rev-vdW-DF2 with HSE06 band edges run on ordered Ge0.25Si0.75 in P-4m2, Sn on the Ge site (Sn_Ge), an ordered alloy, with the pure elements as reservoirs (remark: not checked against measurements) finished: formation energy with Fermi level in mid gap = 0.61 eV, most stable charge with Fermi level in mid gap = 0.00 e
hybrid DFT (HSE06) run on tetragonal lead(II) titanate in P4mm, Ta on the Ti site (Ta_Ti), with the pure elements as reservoirs (remark: a hybrid suits this metal reservoir poorly; not checked against measurements) finished: formation energy with Fermi level in mid gap = 0.14 eV, most stable charge with Fermi level in mid gap = 1 e, formation energy with Fermi level at valence band top (charge +1) = -1.43 eV, formation energy with Fermi level at valence band top (charge 0) = 1.32 eV
hybrid DFT (HSE06) run on ordered Sc0.125Al0.875N in Cm, Ti on the Sc site (Ti_Sc), an ordered alloy, with the pure elements as reservoirs (remark: a hybrid suits this metal reservoir poorly; not checked against measurements) finished: formation energy with Fermi level in mid gap = -0.13 eV, most stable charge with Fermi level in mid gap = 1 e, formation energy with Fermi level at valence band top (charge +1) = -2.82 eV, formation energy with Fermi level at valence band top (charge 0) = 1.02 eV, formation energy with Fermi level at valence band top (charge -1) = 6.16 eV
r²SCAN with HSE06 band edges run on HfZrO4 in P-1, P on Zr's site, an ordered alloy, with the pure elements as reservoirs (remark: not checked against measurements) finished: formation energy with Fermi level in mid gap = 6.64 eV, most stable charge with Fermi level in mid gap = 1 e
r²SCAN with HSE06 band edges run on tetragonal zirconium(IV) oxide, F on the O site (F_O), with the pure elements as reservoirs (remark: not checked against measurements) finished: formation energy with Fermi level in mid gap = -1.26 eV, most stable charge with Fermi level in mid gap = 1 e
rev-vdW-DF2 with HSE06 band edges run on tetragonal perovskite barium metatitanate, Co on the Ti site (Co_Ti), with the pure elements as reservoirs (remark: the perfect host is probably unstable at 0 K; not checked against measurements) finished: formation energy with Fermi level in mid gap = 7.68 eV, most stable charge with Fermi level in mid gap = -1 e
r²SCAN+rVV10 with HSE06 band edges run on h-BN in P63/mmc, interstitial Ti, with the pure elements as reservoirs (remark: a lower state may be missing; not checked against measurements) finished: formation energy with Fermi level in mid gap = 2.42 eV, most stable charge with Fermi level in mid gap = 1 e
hybrid DFT (HSE06) run on cubic scandium sesquioxide, In on the Sc site (In_Sc), on the 8a site with 6 O neighbours at a mean 2.12 Å, with the pure elements as reservoirs (remark: a hybrid suits this metal reservoir poorly; not checked against measurements) finished: formation energy with Fermi level in mid gap = 5.52 eV, most stable charge with Fermi level in mid gap = 0.00 e, formation energy with Fermi level at valence band top (charge 0) = 5.52 eV, formation energy with Fermi level at valence band top (charge -2) = 16.09 eV
rev-vdW-DF2 with HSE06 band edges run on wurtzite indium mononitride, interstitial W (W_i), with the pure elements as reservoirs (remark: an unsure finite-size correction; a lower state may be missing; the guest may have taken a host atom's site; not checked against measurements) finished: formation energy with Fermi level in mid gap = 1.30 eV, most stable charge with Fermi level in mid gap = 6 e
hybrid DFT (HSE06) run on YAl3N4 in Cm, interstitial Ni, an ordered alloy, with the pure elements as reservoirs (remark: a lower state may be missing; a hybrid suits this metal reservoir poorly; not checked against measurements) finished: formation energy with Fermi level in mid gap = 1.07 eV, most stable charge with Fermi level in mid gap = 1 e, formation energy with Fermi level at valence band top (charge +2) = -1.81 eV, formation energy with Fermi level at valence band top (charge +1) = -0.80 eV, formation energy with Fermi level at valence band top (charge 0) = 1.46 eV
r²SCAN with HSE06 band edges run on alpha-Si3N4 in P31c, Zr on Si's site, on the 6c site with 4 N neighbours at a mean 1.74 Å, with the pure elements as reservoirs (remark: not converged with the cell's size; not checked against measurements) finished: formation energy with Fermi level in mid gap = 0.59 eV, most stable charge with Fermi level in mid gap = 0.00 e
hybrid DFT (HSE06) run on hafnon (hafnium(IV) silicate), interstitial K (K_i), with the pure elements as reservoirs (remark: a lower state may be missing; not checked against measurements) finished: formation energy with Fermi level in mid gap = 5.50 eV, most stable charge with Fermi level in mid gap = 1 e, formation energy with Fermi level at valence band top (charge +1) = 1.89 eV
rev-vdW-DF2 with HSE06 band edges run on ZnTe in F-43m, interstitial Co, with the pure elements as reservoirs (remark: a lower state may be missing; not checked against measurements) finished: formation energy with Fermi level in mid gap = 2.52 eV, most stable charge with Fermi level in mid gap = 1 e
r²SCAN with HSE06 band edges run on ordered PbZr0.5Ti0.5O3 in R3m, Sb on the Pb site (Sb_Pb), on the 3a site with 9 O neighbours at a mean 2.77 Å, with the pure elements as reservoirs (remark: not checked against measurements) finished: formation energy with Fermi level in mid gap = 0.34 eV, most stable charge with Fermi level in mid gap = 1 e
hybrid DFT (HSE06) run on 2H-molybdenum(IV) selenide, interstitial P (P_i), with the pure elements as reservoirs (remark: a lower state may be missing; not checked against measurements) finished: formation energy with Fermi level in mid gap = 2.44 eV, most stable charge with Fermi level in mid gap = -1 e, formation energy with Fermi level at valence band top (charge 0) = 2.78 eV, formation energy with Fermi level at valence band top (charge -1) = 3.15 eV
rev-vdW-DF2 with HSE06 band edges run on 4H-carborundum, interstitial Cu (Cu_i), with the pure elements as reservoirs (remark: a lower state may be missing; not checked against measurements) finished: formation energy with Fermi level in mid gap = 4.87 eV, most stable charge with Fermi level in mid gap = 1 e